Simulation summary

* ZrNi2Cu3 intermetallic in P6/mmm: HSE06 calculated band gap 0.0 eV
* Mg6Te5Se in C2/m, ε_[010] = -2.4%, uniaxial: LAK hole effective mass mh* harmonically averaged over directions 0.390 m₀, strain-induced change in total energy 4.111 meV per atom, σ (uniaxial, tension positive) -2.156 GPa
* CoNi in C2/m: SCAN (remark: doubtful: it includes the strain energy of another functional's geometry) formation energy per atom 0.0 eV/atom
* Hf4Fe3Pt intermetallic in Pmmm, spin-restricted: rMS-RPBEl (remark: doubtful: it includes the strain energy of another functional's geometry) energy difference E − E(FM start) 126.3 meV per Fe atom